Computed values

When a pair of substitutional Zr and S atoms on the Cu sublattice of Cu (copper) [Fm-3m] (3.15 Å pair in a 108-site cell, parent sites 3.57 Å apart, 4 host atoms common to both first shells) is calculated with r2SCAN, the change in the relaxation volume on pairing is 1.6 Å³, the largest displacement of a host atom is 0.16 Å, the Bader charge of Zr is 1.50 e, the shortest Zr-Cu distance is 2.63 Å, the displacement of Zr off the lattice site is 0.02 Å and the Bader charge of S is -0.76 e.